First-principles data

When Rh on Cd's site in zinc-blende CdS in F-43m (in the growth that favours it most, with chemical potentials relative to the elements of -0.25 eV for Rh and -0.72 eV for Cd) is calculated with r2SCAN with HSE06 band edges (remark: the defect may not keep this charge in a larger cell; an unsure finite-size correction; not checked against measurements), the formation energy in the +3 charge state with the Fermi level at the valence band maximum is 0.91 eV.
We ran CCSD(T)//ωB97X-D3(BJ) on the homogeneous gas reaction GaF3 + GeH3 → GaF2 + GeH3F (abstraction route) and found that its 298 K reaction enthalpy is -8.8 kJ/mol.